{"formula": "Na2RuF6", "sg": "P-31m", "case": "Mg-for-Na substitution, substitution level 1/6", "xc": "PBEsol", "density of states within about 0.4 eV of the Fermi level [states/eV per atom]": 0.443, "spin polarisation near the Fermi level [%]": -96.06, "net spin moment of the cell [μB]": 5, "largest spin moment on one atom [μB]": 1.060}